DFT-r2SCAN predicts that a Ga atom (bonded to 4 O; 2.81 Å from the defect) at interstitial H (charge -1; as a hydroxyl; nearest metals In at 2.6 Å, In at 2.7 Å, Ga at 2.8 Å, In at 2.8 Å and In at 3.0 Å) in amorphous InGaZnO4 (cooled at 270 K/ps) (remark: not checked against measurements; a learned potential made the glass; metals trap two of the electrons, and in HSE06 such forms are almost never as stable as charge +1; includes a lasting rearrangement of the glass; without the cell's charged background, about 0.2 eV higher per unit of positive charge; with the core hole its sign may differ) has a Ga 1s binding energy shift without final-state effects, relative to the Ga average in the defect-free film of 0.09 eV and an initial-state chemical shift of the Ga 1s XPS binding energy from the same atom's defect-free value of -0.08 eV.